First-principles data

compound  system  theory  remark  cation layer 7 effective coordination number (layers numbered from the +P face)  cation layer 8 effective coordination number (layers numbered from the +P face)  cation layer 9 effective coordination number (layers numbered from the +P face)  cation layer 10 effective coordination number (layers numbered from the +P face)
substrate-free Hf0.5Zr0.5O2 film with a thickness of 10 cation layers, cut parallel to the (111) plane of the polar Pca21 crystal  polarization along c, alternating Hf and Zr planes, 1 F⁻ adsorbed on the positive surface and as many O replaced by F on the negative surface per 45 Å² cell  r2SCAN+rVV10  not checked against measurements  6.8  6.8  6.8  5.9